Simulation summary

When the gas-phase DEA reaction SiFBr2I + e⁻ → SiFBrI⁻ + Br is calculated with B2GP-PLYP-D3(BJ)//ωB97X-D3(BJ) (remark: not checked against measurements), the thermodynamic threshold energy at 0 K is 0.84 eV.
We ran ωB97M-V//ωB97X-D3(BJ) on the gas-phase dissociative electron attachment e⁻ + SiH2(SMe2) → SiH(SMe2) + H⁻ (remark: not checked against measurements) and found that its thermodynamic threshold energy at 0 K is 2.54 eV.
When the gas-phase dissociative electron attachment e⁻ + RhCp(CO)(py) → Rh(CO)(py) + Cp⁻ (py: pyridine) is calculated with B2GP-PLYP-D3(BJ)//ωB97X-D3(BJ) (remark: not checked against measurements), the thermodynamic threshold energy at 0 K is 1.40 eV.
When the gas-phase dissociative electron attachment e⁻ + GeMe2Cl → GeMe2⁻ + Cl is calculated with r2SCAN-D4//ωB97X-D3(BJ) (remark: not checked against measurements), the thermodynamic threshold energy at 0 K is 2.67 eV.
We ran CCSD(T)//ωB97X-D3(BJ) on Cl-atom loss on electron ionization of gaseous RuCl2Br2 (products: RuClBr2⁺ + Cl + 2 e⁻) (remark: not checked against measurements; some of this molecule's thresholds have a large triples correction; a ground state's spin is unsure) and found that its thermodynamic threshold energy at 0 K is 11.64 eV.
We ran ωB97M-V//ωB97X-D3(BJ) on the gas-phase dissociative electron attachment e⁻ + GaCl2(OSiMe3) → GaCl(OSiMe3) + Cl⁻ (remark: not checked against measurements) and found that its thermodynamic threshold energy at 0 K is 0.64 eV.
We ran CCSD(T)//ωB97X-D3(BJ) on Br-atom loss on electron ionization of gaseous SiFClBr (products: SiFCl⁺ + Br + 2 e⁻) (remark: not checked against measurements) and found that its thermodynamic threshold energy at 0 K is 12.09 eV.
When the gas-phase dissociative electron attachment e⁻ + SiPhF3 → SiPhF2⁻ + F is calculated with PBE0-D3(BJ)//ωB97X-D3(BJ) (remark: not checked against measurements), the thermodynamic threshold energy at 0 K is 4.99 eV.
We ran CCSD(T)//ωB97X-D3(BJ) on the gas-phase ion-pair formation e⁻ + H2SO4 → SO2(OH)⁺ + OH⁻ + e⁻ (parent molecule: sulfuric acid) (remark: not checked against measurements) and found that its thermodynamic threshold energy at 0 K is 11.62 eV.
We ran r2SCAN-D4//ωB97X-D3(BJ) on the gas-phase dissociative electron attachment e⁻ + BMe2(OiPr) → BMe2⁻ + OiPr (remark: not checked against measurements) and found that its thermodynamic threshold energy at 0 K is 5.69 eV.
When the gas-phase dissociative ionization e⁻ + PH2(NMe2) → PH2⁺ + NMe2 + 2 e⁻ is calculated with r2SCAN-D4//ωB97X-D3(BJ) (remark: not checked against measurements), the thermodynamic threshold energy at 0 K is 12.63 eV.
When the gas-phase dissociative ionization e⁻ + InMeF → InMe + F⁺ + 2 e⁻ is calculated with ωB97M-V//ωB97X-D3(BJ) (remark: not checked against measurements), the thermodynamic threshold energy at 0 K is 21.07 eV.
When the gas-phase dissociative electron attachment e⁻ + BCl2(NHMe) → BCl2⁻ + NHMe is calculated with r2SCAN-D4//ωB97X-D3(BJ) (remark: not checked against measurements), the thermodynamic threshold energy at 0 K is 4.14 eV.
When the gas-phase dissociative electron attachment e⁻ + MeOH → CH2OH + H⁻ (parent molecule: methanol) is calculated with ωB97M-V//ωB97X-D3(BJ) (remark: not checked against measurements), the thermodynamic threshold energy at 0 K is 3.28 eV.
We ran ωB97M-V//ωB97X-D3(BJ) on gas-phase negative ion formation via e⁻ + AlCl3(PH3) → AlCl2(PH3) + Cl⁻ (remark: not checked against measurements) and found that its thermodynamic threshold energy at 0 K is 1.70 eV.
We ran ωB97M-V//ωB97X-D3(BJ) on the gas-phase dissociative ionization e⁻ + SiMe3(OCH2CF3) → SiMe2(OCH2CF3)⁺ (rearranged) + CH3 + 2 e⁻ (remark: not checked against measurements) and found that its thermodynamic threshold energy at 0 K is 9.87 eV.
We ran r2SCAN-D4//ωB97X-D3(BJ) on the MoOBr3 + Br⁺ + 2e⁻ channel in the electron ionization of gas-phase MoOBr4 (remark: not checked against measurements) and found that its thermodynamic threshold energy at 0 K is 13.46 eV.
When the gas-phase dissociative electron attachment e⁻ + CH2NHMe → NHMe⁻ + CH2 (parent molecule: methylaminomethyl radical) is calculated with ωB97M-V//ωB97X-D3(BJ) (remark: not checked against measurements), the thermodynamic threshold energy at 0 K is 3.89 eV.
We ran ωB97M-V//ωB97X-D3(BJ) on the gas-phase DEA reaction SnCl2(CO) + e⁻ → SnCl(CO)⁻ + Cl (remark: not checked against measurements) and found that its thermodynamic threshold energy at 0 K is 2.59 eV.
When the gas-phase dissociative electron attachment e⁻ + TiF4(NMe3) → TiF3(NMe3) + F⁻ is calculated with r2SCAN-D4//ωB97X-D3(BJ) (remark: not checked against measurements), the thermodynamic threshold energy at 0 K is 2.57 eV.
We ran PBE0-D3(BJ)//ωB97X-D3(BJ) on dissociative electron ionization of gaseous InH3(PH3) to InH3⁺ (as an ion–neutral complex), PH3 and 2 electrons (remark: not checked against measurements) and found that its thermodynamic threshold energy at 0 K is 9.90 eV.
When the gas-phase dissociative electron attachment e⁻ + InMe(nPr) → In(nPr)⁻ + CH3 is calculated with PBE0-D3(BJ)//ωB97X-D3(BJ) (remark: not checked against measurements), the thermodynamic threshold energy at 0 K is 0.89 eV.
We ran B2GP-PLYP-D3(BJ)//ωB97X-D3(BJ) on the gas-phase dissociative electron attachment e⁻ + ZnCl(NiPr2) → Zn(NiPr2) + Cl⁻ (remark: not checked against measurements) and found that its thermodynamic threshold energy at 0 K is 1.11 eV.
We ran PBE0-D3(BJ)//ωB97X-D3(BJ) on the gas-phase dissociative ionization e⁻ + ScMe2(OH) → ScMe(OH) + CH3⁺ + 2 e⁻ (remark: not checked against measurements) and found that its thermodynamic threshold energy at 0 K is 12.81 eV.